CH₂NCC adsorbed on the Ni/Si-terminated NiSi(111) surface by rev-vdW-DF2 => shortest C–Si bond length between adsorbate and surface 1.88 Å, shortest C–Ni bond length between adsorbate and surface 1.99 Å, shortest N–Si bond length between adsorbate and surface 1.85 Å, d(C–C) in the adsorbate 1.43 Å, largest C-N bond length inside the adsorbate 1.43 Å, d(C–H) in the adsorbate 1.10 Å
CH₃CHCH₃ adsorbed on the silicon-terminated (021) face of the C49 polymorph of TiSi₂ (a axis shortest, b axis longest) by rev-vdW-DF2 => shortest C–Si bond length between adsorbate and surface 1.95 Å, d(C–C) in the adsorbate 1.53 Å
CHCHCCHCH/PtSi(011), Si-terminated, axes b < a < c by rev-vdW-DF2 => shortest C–Si bond length between adsorbate and surface 1.83 Å, shortest C–Pt bond length between adsorbate and surface 2.37 Å, d(C–H) in the adsorbate 1.10 Å, largest C-C bond length inside the adsorbate 1.47 Å
C2H2 adsorbed on Si-terminated tetragonal MoSi2(112) by rev-vdW-DF2 => shortest C–Si bond length between adsorbate and surface 1.84 Å, shortest C–Mo bond length between adsorbate and surface 2.33 Å, largest C-H bond length inside the adsorbate 1.11 Å, d(C–C) in the adsorbate 1.44 Å
CH₂CCCCH adsorbed on the Co/Si-terminated CoSi₂(110) surface by rev-vdW-DF2 => shortest C–Si bond length between adsorbate and surface 1.87 Å, shortest C–Co bond length between adsorbate and surface 1.97 Å, d(C–H) in the adsorbate 1.09 Å, largest C-C bond length inside the adsorbate 1.48 Å
Si-terminated NiSi₂(111) slab with adsorbed cyclo[C(CH₂CH₃)(SiH₃)CHCHCHCH] by rev-vdW-DF2 => shortest C–Si bond length between adsorbate and surface 1.97 Å, largest C-C bond length inside the adsorbate 1.58 Å, d(C–Si) in the adsorbate 1.93 Å, largest Si-H bond length inside the adsorbate 1.50 Å